Within rev-vdW-DF2, *BH$_2$N(C(CH$_3$)(NCH$_3$))(CH$_3$) → *Me-amd + *BH$_2$ over Ir(111) (Me-amd: N,N'-dimethylacetamidinate) (remark: this method missed its lab check; only an estimate, as no saddle converged; further bonds break past the saddle) is found to have an energy of the transition state relative to the gas-phase reactant of -2.12 eV. the gas-phase reaction AlMe3 + NH3 → AlMe2(NH2) + CH4 was studied in PBE0-D3(BJ) (remark: not checked against measurements), where its reaction enthalpy at 298 K equals -97.2 kJ/mol and its reaction entropy at 298 K and 1 bar equals -18 J/(mol K). a Ga vacancy near the interface of Al2O3 on GaN(0001) (in GaN, 1.6 Å from interface 2 (GaN (000$\bar{1}$), N face, against Al$_2$O$_3$), 4 N neighbours) was studied in hybrid DFT (HSE06) (remark: one site in one model; a metastable level; the defect moves or rebonds away from this site; this method missed its lab check; includes rebonding), where its vertical level above valence band of GaN (charge +2 to +1) equals 2.97 eV, its relaxation energy after the vertical transition (charge +2 to +1) equals 1.09 eV, its vertical level above valence band of GaN (charge +1 to +2) equals 0.14 eV, its relaxation energy after the vertical transition (charge +1 to +2) equals 1.74 eV and its mass-weighted displacement ΔQ between the charge states (+2/+1) equals 11.3 amu^½ Å. the reaction TeI$_4$(g) → TeI$_3$(g) + I(g) was studied in B2GP-PLYP-D3(BJ)//ωB97X-D3(BJ) (remark: not checked against measurements), where its bond dissociation energy at 0 K equals 1.15 eV. A metal with a share of the trapped electrons at an O vacancy holding one H (charge -1; with two electrons trapped on metals) in amorphous In-Ga-Zn-O (In:Ga:Zn = 2:1:1) was studied in DFT (r2SCAN) (remark: such values missed their lab check, which had only other elements; a learned potential made the glass; most sites may ionize in a larger cell; some sites aren't minima in HSE06; some sites include a lasting rearrangement of the glass; most sites are probably less stable than at charge +1), where its size of the quadrupole coupling C_Q of ¹¹⁵In (mean over 17 sites where that is In) equals 293 MHz, its size of the quadrupole coupling C_Q of ¹¹⁵In (lowest of 17 sites where that is In) equals 201 MHz, its size of the quadrupole coupling C_Q of ¹¹⁵In (highest of 17 sites where that is In) equals 376 MHz, its scatter (1σ) of the size of the quadrupole coupling C_Q of ¹¹⁵In (over 17 sites where that is In) equals 61 MHz, its size of the quadrupole coupling C_Q of ¹¹⁵In (mean over the 4 sites where it's bonded to 3 O) equals 278 MHz and its size of the quadrupole coupling C_Q of ¹¹⁵In (mean over the 10 sites where it's bonded to 4 O) equals 294 MHz. Within r2SCAN+rVV10, Pt_3/c-TaN(100) (clean surface, distorted cubic substrate) (most stable structure located, not reacted with the substrate) (remark: this method missed its lab check; rests on an intact structure that is metastable against reacting with the surface; the program warned about an electronic state; the slab's magnetism may be an artefact; a soft, vacancy-free slab, unlike the real crystal) is found to have an energy to detach one atom as an isolated adatom of 1.06 eV. the OH(a) → H(a) + O(a) dissociation step on the Ru(10$\bar{1}$1) facet was studied in harmonic transition-state theory on rev-vdW-DF2 (remark: this method missed its lab check on barriers), where its log10 of the forward rate constant in s⁻¹ (200 °C) equals 6.9, its log10 of the forward rate constant in s⁻¹ (300 °C) equals 7.9, its log10 of the forward rate constant in s⁻¹ (400 °C) equals 8.7 and its log10 of the backward rate constant in s⁻¹ (300 °C, per site at unit coverages) equals 2.1. An O atom (bonded to 2 Ga and 1 Zn; 2.80 Å from the defect) at an O vacancy (charge 0; the missing O was bonded to 1 In, 2 Ga and 1 Zn; nearest metals Zn at 1.5 Å, Ga at 1.7 Å, Ga at 2.3 Å, In at 2.4 Å and Ga at 3.7 Å) in a-InGaZnO$_4$ (low density, 5.53 g/cc) was studied in DFT (r2SCAN) (remark: such values missed their lab check; a learned potential made the glass), where its quadrupole coupling C_Q of ¹⁷O equals 4.98 MHz and its field-gradient asymmetry η equals 0.39.